Simulation summary

rhombohedral In4Ga3N7 (R3m), neutral missing N atom (site 5 of 7), 42-atom cell, from the pure elements | r2SCAN+rVV10 | energy of formation: 1.66 eV
monoclinic Cs4Sb2O5 (Cm), neutral missing Cs atom (site 4 of 4), 44-atom cell, from the pure elements | AM05 (remark: doubtful: it includes the strain energy of another functional's geometry) | energy of formation: 3.51 eV
monoclinic PbCd5S2Se4 (Cm), neutral missing S atom (3-fold site), 36-atom cell, from the pure elements | HSE06 hybrid DFT | energy of formation: 2.56 eV
rhombohedral SrCaY4S8 (R3m), neutral missing S atom (next to 1 Ca, 1 Sr and 2 Y), 28-atom cell, from the pure elements | DFT (PBEsol) | energy of formation: 4.47 eV
RuAsP (P2/m), neutral As-on-Ru antisite (next to 2 As and 4 P), 24-atom cell, from the pure elements | rSCAN (remark: doubtful: it includes the strain energy of another functional's geometry) | energy of formation: 4.70 eV
rhombohedral CaIn2PbBr6 (R3), neutral missing Br atom (site 1 of 2), 30-atom cell, from the pure elements | rVV10 (remark: doubtful: it includes the strain energy of another functional's geometry) | energy of formation: 3.41 eV
monoclinic HfWTi2O8 (C2), neutral Hf antisite on the Ti site, 36-atom cell, from the pure elements | DFT (PBEsol) | energy of formation: -0.77 eV
tetragonal ZrPd2 (I4/mmm), neutral Zr antisite on the Pd site, 27-atom cell, Zr-rich | r2SCAN meta-GGA | energy of formation: 0.40 eV
monoclinic Al3N2P (Cm), neutral P antisite on the Al site (site 5 of 6), 36-atom cell, from the pure elements | vdW-DF3-opt1 (remark: doubtful: it includes the strain energy of another functional's geometry) | energy of formation: 3.56 eV
orthorhombic TiPtPd (Pnma), neutral Ti antisite on the Pd site, 24-atom cell, from the pure elements | DFT (PBEsol) | energy of formation: 0.39 eV
trigonal NaAcFeH6 (P3m1), neutral interstitial H, 27-atom cell, from the pure elements | DFT-LDA (remark: doubtful: it includes the strain energy of another functional's geometry) | energy of formation: 0.07 eV
orthorhombic W3B (Cmcm), neutral H at an interstitial site, 24-atom cell, B-rich | BEEF-vdW (remark: doubtful: it includes the strain energy of another functional's geometry) | energy of formation: 0.35 eV
trigonal Ta3V8Au (P3m1), neutral missing Ta atom (next to 4 Ta and 12 V), 36-atom cell, from the pure elements | PET-OMAD-S (machine-learned potential) | energy of formation: 4.90 eV
rhombohedral Ta2V3Mo (R-3m), neutral Mo antisite on the vanadium site, 24-atom cell, from the pure elements | MACE-MPA-0 (machine-learned potential) | energy of formation: 0.23 eV
hexagonal Y3CuSiSe7 (P63), neutral missing Y atom, 24-atom cell, from the pure elements | r2SCAN meta-GGA | energy of formation: 7.80 eV
rhombohedral SrHfO3 (R-3c), neutral missing Hf atom, 30-atom cell, from the pure elements | SevenNet-0 (machine-learned potential) (remark: doubtful: the cell's symmetry or starting geometry may have kept it from a lower structure) | energy of formation: 16.34 eV
O3-NaTiS2 (R-3m), neutral Ti vacancy, 28-atom cell, from the pure elements | AM05 (remark: doubtful: it includes the strain energy of another functional's geometry) | energy of formation: 3.04 eV
LaPt4Zn (F-43m), neutral La vacancy, 24-atom cell, from the pure elements | HSE06 hybrid DFT (remark: doubtful: it includes the strain energy of another functional's geometry) | energy of formation: 4.59 eV
tetragonal Ti2Ir2In (P4/mbm), neutral In antisite on the Ir site, 40-atom cell, from the pure elements | BLYP (remark: doubtful: it includes the strain energy of another functional's geometry) | energy of formation: 2.48 eV
rhombohedral BaTl2Cr2O8 (R-3m), neutral interstitial Ba, 26-atom cell, from the pure elements | DFT (PBEsol) | energy of formation: 0.03 eV
monoclinic ZnN6 (C2), neutral missing N atom (site 8 of 8), 42-atom cell, Zn-rich | r2SCAN meta-GGA | energy of formation: 0.60 eV
tetragonal TiMo5Pt2 (P-4m2), neutral H at an interstitial site, 32-atom cell, from the pure elements | HSE06 hybrid DFT (remark: doubtful: it includes the strain energy of another functional's geometry) | energy of formation: -0.16 eV
rhombohedral TaTe2H (R3m), neutral interstitial H, 28-atom cell, from the pure elements | r2SCAN+rVV10 (remark: doubtful: it includes the strain energy of another functional's geometry) | energy of formation: 1.97 eV
tetragonal W6PtNi (P4/mmm), neutral Pt antisite on the W site (next to 4 Ni and 8 W), 32-atom cell, from the pure elements | HSE06 hybrid DFT (remark: doubtful: it includes the strain energy of another functional's geometry) | energy of formation: -1.14 eV